DFT results

We ran r²SCAN on the neutral Zn vacancy (site 3 of 4) in Zn₄CdMg₂O₇ (space group No. 160) (42-atom simulation cell) and found that its net spin moment of the cell is 1.999 μB and its largest spin moment on one atom is 0.359 μB.